Simulation summary

We ran revPBE on SnSi2Ge3 (P3m1) and found that its K0 is 58 GPa.